DFT-LDA gives rhombohedral aluminum titanium carbide (Al4Ti3C6) in R-3m a density of states within about 0.4 eV of the Fermi level of 0.176 states/eV per atom.
rMS-RPBEl gives the (10-10) surface plane of hexagonal Y3CoAl3Sn2 intermetallic in P-62m (18.6 Å thick layer) a work function of 3.39 eV.